First-principles data

r²SCAN-D4//ωB97X-D3(BJ) run on the gas-phase dissociation Sb(SiMe3)Cl2 → Sb(SiMe3)Cl + Cl (remark: not checked against measurements) finished: bond dissociation energy D_0 = 3.36 eV
B2GP-PLYP-D3(BJ)//ωB97X-D3(BJ) run on the gas-phase dissociation TiCl3(hfac) → TiCl2(hfac) + Cl, hfac: hexafluoroacetylacetonato (remark: not checked against measurements) finished: bond dissociation energy D_0 = 3.27 eV